Q: What does r²SCAN give for MnP-type chromium monophosphide?
A: The density of electronic states g(E) within roughly 0.2 eV on either side of the Fermi level is 0.728 states/eV per atom.